{"formula": "dried amorphous SiO2, with strained, exposed Si and 1.4 free OH per nm²", "case": "reaction C6H6N* + H2 → aniline + H* at a full inhibitor layer of aniline (bound by aniline → C6H6N* + H*; 1.4 per nm²), 1.45 nm² cell", "xc": "r2SCAN+rVV10", "remark": "this method missed its lab check on layers' densities and losses; a higher saddle may lie on the way; a lower path may exist; one patch of a glass that a learned potential made; the slab has a lower form", "activation barrier (from the adsorbed state) [eV]": 2.35, "transition-state energy (relative to the separated reactants) [eV]": 2.28}
{"formula": "HfO2(-111) (monoclinic, hydroxylated, terminal OH 2.3/nm², bridging OH 2.3/nm²)", "case": "reaction O-H* + Ru(EtCp)2 → O-Ru(EtCp)* + EtCpH (Ru(EtCp)2 = bis(ethylcyclopentadienyl)ruthenium) at a full inhibitor layer of (dimethylamino)trimethylsilane (bound by SiMe3(NMe2) + H* → SiC3H9* + C2H7N; 3.1 per nm²), less one molecule per cell,, slab cell with a surface area of 1.31 nm²", "xc": "r2SCAN+rVV10", "remark": "not checked against measurements; the reference layer relaxed to a lower form", "transition-state energy (relative to the separated reactants) [eV]": 1.56, "activation barrier (from the adsorbed state) [eV]": 2.27, "shift of the transition-state energy by the inhibitor (inhibited less uninhibited surface, each at its best site) [eV]": 0.65, "reaction energy (from the separated reactants to the adsorbed products) [eV]": 1.55, "reaction energy (from the separated reactants to the separated products) [eV]": 2.09}
{"formula": "TiN(111), with a full layer of O in the places of the next N, and H on one O in three, carrying the product of Ru(chd)(CO)3 → Ru(chd)(CO)2* + CO", "case": "reaction Ru(chd)(CO)2* + H2 → RuH(CO)2(chd·H)* (and then RuC8H10O2 leaves to the gas), 10 Pa gas pressure, 0.93 nm² cell", "xc": "transition-state theory on rev-vdW-DF2//r2SCAN+rVV10", "remark": "not checked against measurements; a higher saddle may lie on the way; an unconfirmed saddle; an upper limit; from a constrained structure, not a true saddle", "log10 of the net rate per site in s⁻¹, ignoring competing reactions (150 °C)": -1.6, "log10 of the net rate per site in s⁻¹, ignoring competing reactions (250 °C)": -0.5, "log10 of the net rate per site in s⁻¹, ignoring competing reactions (350 °C)": 0.2, "log10 of the net rate per site in s⁻¹, ignoring competing reactions (450 °C)": 0.7}
{"formula": "bare Cu(111) surface", "case": "reaction Co(CO)3(NO) → Co(CO)3* + NO* at a full inhibitor layer of aniline (bound by aniline → C6H6N* + ½ H2; 5.4 per nm²), 10 Pa gas pressure, 1.48 nm² cell", "xc": "transition-state theory on rev-vdW-DF2//r2SCAN+rVV10", "remark": "not checked against measurements; a structure isn't fully relaxed; a surface atom is drawn up, over an unknown barrier; from a constrained structure, not a true saddle; the final products' energy is unknown; with estimated vibrations", "log10 of the net rate per site in s⁻¹, ignoring competing reactions (150 °C)": -64.2, "log10 of the net rate per site in s⁻¹, ignoring competing reactions (250 °C)": -52.1, "log10 of the net rate per site in s⁻¹, ignoring competing reactions (350 °C)": -43.8}
{"formula": "bare Ru(0001)", "case": "bis(ethylcyclopentadienyl)ruthenium adsorbed on a full inhibitor layer of (dimethylamino)dimethyl(octyl)silane (bound by SiMe2(nOct)(NMe2) → SiC12H28N* + ½ H2; 1.9 per nm²), less one molecule per cell,, 1.57 nm² cell", "xc": "rev-vdW-DF2//r2SCAN+rVV10", "remark": "not checked against measurements; the reference layer relaxed to a lower form", "molecular adsorption energy (negative if bound) [eV]": -1.05}
{"formula": "bare W(110) surface", "case": "reaction [C5H7O2]* + WF6 → F* + [C5H7O2]WF5* at a full inhibitor layer of acetylacetone (enol) (bound by Hacac → C5H7O2* + ½ H2; 2.7 per nm²), 10 Pa gas pressure, 1.48 nm² cell", "xc": "transition-state theory on rev-vdW-DF2//r2SCAN+rVV10", "remark": "not checked against measurements; with estimated vibrations", "log10 of the reverse rate constant in s⁻¹ (400 °C)": 4.6}
{"formula": "bare Mo(110)", "case": "reaction Ru(EtCp)(dmpd) → Ru(dmpd)* + EtCp* (Ru(EtCp)(dmpd) = (2,4-dimethylpentadienyl)(ethylcyclopentadienyl)ruthenium), 1.12 nm² cell, gas at 10 Pa", "xc": "transition-state theory on rev-vdW-DF2//r2SCAN+rVV10", "remark": "this method missed its lab check on sticking probabilities; a higher saddle may lie on the way; crowded by its periodic images; the adsorbed molecule has a nearly broken bond; with estimated vibrations", "log10 of the net rate per site in s⁻¹, ignoring competing reactions (150 °C)": -15.9, "log10 of the net rate per site in s⁻¹, ignoring competing reactions (250 °C)": -10.4, "log10 of the net rate per site in s⁻¹, ignoring competing reactions (350 °C)": -6.7, "log10 of the net rate per site in s⁻¹, ignoring competing reactions (450 °C)": -4.0}
{"formula": "Si(100)-(2×1), with one H on each dimer atom, carrying the product of Mo(PhEt)2 → Mo(PhEt)* + PhEt (with further changes of bonds)", "case": "reaction MoH2(PhEt)* + H2 → MoH2(H2)* + PhEt, 1.18 nm² cell, gas at 10 Pa", "xc": "transition-state theory on r2SCAN+rVV10", "remark": "not checked against measurements; a lower path may exist; a structure isn't fully relaxed; the adsorbed product is no minimum; the precursor's own reaction is doubtful; the products lie above the transition state", "log10 of the net rate per site in s⁻¹, ignoring competing reactions (150 °C)": -24.3, "log10 of the net rate per site in s⁻¹, ignoring competing reactions (250 °C)": -17.9, "log10 of the net rate per site in s⁻¹, ignoring competing reactions (350 °C)": -13.7, "log10 of the net rate per site in s⁻¹, ignoring competing reactions (450 °C)": -10.7}
{"formula": "wz-CoO(0001) with 5.7 bridging OH nm⁻², as a model of the native oxide on cobalt", "case": "tricarbonyl(trimethylenemethane)ruthenium adsorbed on a full inhibitor layer of butanethiol (bound by BuSH + OH* → C4H9S* + H2O; 5.7 per nm²), slab cell with a surface area of 1.40 nm²", "xc": "optB88-vdW//r2SCAN+rVV10", "remark": "not checked against measurements; this method nearly closes the oxide's gap", "molecular adsorption energy (negative if bound) [eV]": -0.50}
{"formula": "a-Ta2O5 with a surface OH coverage of 4.7 per nm²", "case": "reaction Ru(PhEt)(Et-chd) → RuC8H12* + C8H10* (and then C8H10 leaves to the gas; Ru(PhEt)(Et-chd) = (1-ethyl-1,4-cyclohexadiene)(ethylbenzene)ruthenium), 10 Pa gas pressure, 1.27 nm² cell", "xc": "transition-state theory on optB88-vdW//r2SCAN+rVV10", "remark": "r2SCAN+rVV10 missed its lab check on sticking probabilities; a lower path may exist; an upper limit; crowded by its periodic images; one patch of a glass that a learned potential made; the saddle may be that of another motion; the slab has a lower form", "log10 of the net rate per site in s⁻¹, ignoring competing reactions (150 °C)": -6.3, "log10 of the net rate per site in s⁻¹, ignoring competing reactions (250 °C)": -2.7, "log10 of the net rate per site in s⁻¹, ignoring competing reactions (350 °C)": -2.0, "log10 of the net rate per site in s⁻¹, ignoring competing reactions (450 °C)": -1.9}
{"formula": "amorphous Si3N4 with 4.3 NH2 and 4.3 NH per nm²", "case": "reaction N-H* + SiHCl3 → N-SiHCl2* + HCl, 1.16 nm² cell, gas at 10 Pa", "xc": "transition-state theory on rev-vdW-DF2//r2SCAN+rVV10", "remark": "this method missed its lab check on sticking probabilities; a lower path may exist; an adduct forms first, over the path's highest saddle; includes a surface proton's move; its edge-sharing tetrahedra may be unusually reactive; one patch of a glass that a learned potential made; the adsorbed by-product has given its proton to another atom; the slab has a lower form", "log10 of the net rate per site in s⁻¹, ignoring competing reactions (150 °C)": 0.2, "log10 of the net rate per site in s⁻¹, ignoring competing reactions (250 °C)": 0.0, "log10 of the net rate per site in s⁻¹, ignoring competing reactions (350 °C)": -0.1, "log10 of the net rate per site in s⁻¹, ignoring competing reactions (450 °C)": -0.2}